Calculated properties

| Formula | Space group | Functional | Remark | Result | observed |
|---|---|---|---|---|---|
| tetragonal LaAu₂Al₂ | I4/mmm, no. 139 | DFT-PBEsol | - | enthalpy of formation -0.77 eV/atom | - |
| monoclinic Al₂Ge₂O₇ | C2/m, no. 12 | DFT-r2SCAN | - | electron band mass 0.37 m_0 | - |
| cubic Pd₃Pb₂S₂ | I2₁3, no. 199 | DFT-PBEsol | - | direction-averaged CLTE (PBEsol, full QHA, T = 300 K) 17.3 ×10⁻⁶ K⁻¹; fraction of the positive thermal expansion canceled by negative-Grüneisen modes at 300 K (PBEsol) 0.0 % | - |
| LaCd3 | Fm-3m | DFT-r2SCAN | - | crystallographic density Dx 7.89 g cm⁻³; energy above the convex hull of competing phases 20 meV per atom; density of states at the Fermi energy 0.40 per eV per atom | - |
| NbCu2Ga5 | I4/mmm | DFT-r2SCAN | - | enthalpy of formation -0.11 eV/atom | - |
| monoclinic Y₃C₃SCl | C2/m, no. 12 | r2SCAN+rVV10, from the Fermi surface | - | mean intraband plasma frequency 3.88 eV | - |
| monoclinic MoB₂O₆ | Cm, no. 8 | r2SCAN+rVV10 | - | magnetization M 0.00 Bohr magnetons per atom | - |
| orthorhombic CdSiAs₂ (cadmium silicon arsenide) | Pna2₁, no. 33 | r2SCAN+rVV10 | - | enthalpy of formation -0.18 eV/atom | CdSiAs2 (I-42d): formation enthalpy -74.5 kJ/mol |
| BaMn2BiSb | Cmcm | DFT-HSE06 | - | calculated minimum direct band gap 0.92 eV | - |
| Cs2LiLaI6 | P21/c | r2SCAN+rVV10 | - | max. Brillouin FOM (n⁷p²/ρv) 514 10⁻⁹ m² s/kg; orientation-averaged dn/dp 46.82 10⁻³ per GPa; maximum stress-optic coefficient 14.85 per TPa; maximum acousto-optical figure of merit n⁶p²/(ρv³) for longitudinal sound waves 58.48 10⁻¹⁵ s³/kg | - |
| BrF | Pnma | r2SCAN+rVV10 | - | crystallographic density Dx 3.77 g cm⁻³; energy above the convex hull of competing phases 166 meV per atom; cohesion energy 1.66 eV/atom | - |
| rhombohedral Mg₄As₂Se | R3̄m, no. 166 | r2SCAN+rVV10 | - | enthalpy of formation -0.93 eV/atom | - |
| rhombohedral TiGeO₃ | R3̄, no. 148 | r2SCAN with independent particles and HSE06's gap, where absorption reaches 1 per μm | by direct transitions alone, 0.49 eV above the indirect gap | threshold energy hν for an absorption coefficient of 1 per micron 2.56 eV | - |
| cubic Sc₂NiRh | Fm3̄m, no. 225 | DFT-PBE | - | magnetization M 0.00 Bohr magnetons per atom | - |
| tetragonal Sc₇Ru₆Cl₂ | I4/mmm, no. 139 | r2SCAN+rVV10 | - | current spin polarization P (majority minus minority) 0.0 %; vF (rms) 5.03 10⁵ m/s; bulk resistivity times mean free path, ρ0λ 15.9 10⁻¹⁶ Ω m²; resistivity–mean free path product along the most favorable axis 10.6 10⁻¹⁶ Ω m²; ωp (maximum over directions) 5.25 eV; range of the plasma energy ħω_p over all directions (highest minus lowest) 4.83 eV | - |
| In2TiOF4 | Pnma | r2SCAN+rVV10 with independent particles and HSE06's gap, at long wavelengths | - | Δn(ω→0) in the IPA 0.258; independent-particle refractive index in the long-wavelength limit 2.17 | - |